MgGe<sub>3</sub>S<sub>2</sub>Se<sub>2</sub> (R-3m, rhombohedral) by r²SCAN → heat of formation -0.49 eV per atom